DFT results

According to r2SCAN+U, PuInCl4 (C2/c, monoclinic) has a computed bandgap energy of 1.76 eV.